Computed values

Q: What does DFT (PBEsol) give for a neutral vacancy on the Ba sublattice (VBa) in Ba$_{2}$Pt$_{6}$BSb in R$\bar{3}$m (calculated in a cell of 30 atoms) (remark: doubtful: it relaxed to a cell whose proportions differ from the given one's by over 8%)?
A: The density of states within about 0.4 eV of the Fermi energy is 0.419 states/eV per atom.

Q: What does DFT (r2SCAN) give for a W substitutional on Ta (WTa) (14-fold site) in Ta$_{3}$Cu$_{2}$ in I4/mmm (16.7% W doping)?
A: The density of states within about 0.4 eV of the Fermi energy is 0.489 states/eV per atom.